First-principles data

BiCuNa2 (Cmcm, No. 63) was studied in r²SCAN, where its density ρ equals 5.17 g/cc, its ΔE vs. competing phases equals 84 meV atom⁻¹ and its cohesive energy equals 2.35 eV/atom.
Tl4Ca3O9 (C2/m) was studied in r²SCAN, where its density ρ equals 8.05 g/cc and its cohesive energy equals 4.22 eV/atom.
Within r²SCAN, Be2LaH7 (R-3, No. 148) is found to have a density ρ of 2.98 g/cc, a ΔE vs. competing phases of 25 meV atom⁻¹ and a cohesive energy of 3.09 eV/atom.
Within r2SCAN+rVV10, Al2Rb2Se3S (Cm, No. 8) is found to have a density ρ of 3.38 g/cc, a ΔE vs. competing phases of 31 meV atom⁻¹ and a cohesive energy of 3.91 eV/atom.
HP2O2F3 (P1, No. 1) was studied in r2SCAN+D4, where its density ρ equals 2.26 g/cc and its ΔE vs. competing phases equals 144 meV atom⁻¹.
CdCa2P2 (Cmc21, No. 36) was studied in r2SCAN+rVV10, where its density ρ equals 3.61 g/cc, its ΔE vs. competing phases equals -46 meV atom⁻¹ and its cohesive energy equals 3.66 eV/atom.
Within r²SCAN, CuMn3C (Pm-3m, No. 221) is found to have a density ρ of 6.48 g/cc, a cohesive energy of 4.26 eV/atom and an electronic DOS g(EF) of 0.411 per eV per atom.
Within r²SCAN, EuSrTe2 (R-3m, No. 166) is found to have a density ρ of 5.61 g/cc, a ΔE vs. competing phases of 5 meV atom⁻¹ and a cohesive energy of 4.13 eV/atom.
Ga2ZnSiP4 (I-42m, No. 121) was studied in r2SCAN+rVV10, where its density ρ equals 3.81 g/cc, its ΔE vs. competing phases equals 1 meV atom⁻¹ and its cohesive energy equals 3.80 eV/atom.
Ir3FeY2 (R-3m, No. 166) was studied in r²SCAN, where its density ρ equals 12.81 g/cc, its ΔE vs. competing phases equals -24 meV atom⁻¹, its cohesive energy equals 6.49 eV/atom and its electronic DOS g(EF) equals 0.49 per eV per atom.
As2TeSe2 (Cm, No. 8) was studied in r2SCAN+rVV10, where its density ρ equals 5.09 g/cc, its ΔE vs. competing phases equals 53 meV atom⁻¹ and its cohesive energy equals 2.85 eV/atom.
Within r2SCAN+rVV10, La2CaSe4 (P4/mmm, No. 123) is found to have a density ρ of 4.86 g/cc, a ΔE vs. competing phases of 236 meV atom⁻¹ and a cohesive energy of 5.17 eV/atom.
Nb5Ta3N12 (Pm, No. 6) was studied in r²SCAN, where its density ρ equals 9.75 g/cc, its ΔE vs. competing phases equals 45 meV atom⁻¹, its cohesive energy equals 6.85 eV/atom and its electronic DOS g(EF) equals 0.17 per eV per atom.
Within r2SCAN+U, Fe2Co3Ca3O12 (I41/acd, No. 142) is found to have a density ρ of 4.39 g/cc and a ΔE vs. competing phases of 80 meV atom⁻¹.
Within r²SCAN, Fe2YBaO5 (Pmma, No. 51) is found to have a density ρ of 6.04 g/cc, a ΔE vs. competing phases of 35 meV atom⁻¹ and a cohesive energy of 5.85 eV/atom.
Fr2CdSnPo4 (Fddd) was studied in r2SCAN+rVV10, where its density ρ equals 6.77 g/cc.